Calculations on rhombohedral Y₂Rh₃Cu [No. 166] with MACE-MPA-0 (machine-learned potential) yield a C44 of 32.23 GPa and a Poisson's ratio (Hill) of 0.355.
With HSE, we obtain for a (11-20) slab of rhombohedral MgNi₄P₂ [No. 166] (9.4 Å thick film) an E_vac − E_F of 4.74 eV.
Calculations on an arsenic-on-tin substitution (AsSn) in triclinic Y₂ZnSn [No. 2] (1 in every 8 substituted) with BEEF-vdW (remark: doubtful: it includes the strain energy of another functional's geometry) yield a ΔE_sub of -1.04 eV.
Calculations on a (110) slab of tetragonal Ti₅CN₄ [No. 139] (8.4 Å thick film) with HSE (remark: doubtful: it includes the strain energy of another functional's geometry) yield a surface energy σ of 1.47 J m-2.